Simulation summary

* ZnSiS3, sheet: DFT (PBEsol) (remark: doubtful) electron work function 6.40 eV
* HfZrC (Pmn21, no. 31), (100) surface, 8.3 Å film: DFT-LDA electron work function 3.38 eV
* 2H-vanadium disulfide, two-dimensional crystal, 2 layers: DFT-LDA (remark: doubtful) electron work function 6.19 eV
* AgNiCuAl (P4mm, no. 99), (110) surface, 6.2 Å film: r2SCAN meta-GGA electron work function 4.56 eV